| Formula | Space group | Theory | Remark | Result |
|---|---|---|---|---|
| Cs2HgSe | Fm-3m, #225 | PBEsol | doubtful | orientationally averaged effective hole mass (harmonic average) 0.878 m_e |
| CdSiSb2 | I-42d, #122 | r2SCAN | - | orientationally averaged effective hole mass (harmonic average) 0.091 m_e |
| Cd2HgZnS4 | Pmm2, #25 | WC | doubtful | orientationally averaged effective hole mass (harmonic average) 0.254 m_e |
| PbSc2HfO6 | R3, #146 | vdW-DF3-opt2 | - | orientationally averaged effective hole mass (harmonic average) 8.293 m_e |
| LiSrP | P4/nmm | GAM | doubtful | orientationally averaged effective hole mass (harmonic average) 0.371 m_e |
| CdZn2Te3 | C2221 | LMBJ | - | orientationally averaged effective hole mass (harmonic average) 0.310 m_e |
| Be2SiCN4 | I2_12_12_1, #24 | PBEsol | - | orientationally averaged effective hole mass (harmonic average) 1.366 m_e; isotropic shear modulus μ (Hill approximation) 175.7 GPa; Hill Young's modulus EH 430.5 GPa; max. Γ phonon freq. (computed cell) 1023 cm^-1; isotropic Poisson ratio (VRH) 0.225; isotropic aggregate VP 12.50 km s⁻¹ |
| CuAl3As2Se2 | P-4m2, #115 | mBJ | - | orientationally averaged effective hole mass (harmonic average) 0.705 m_e |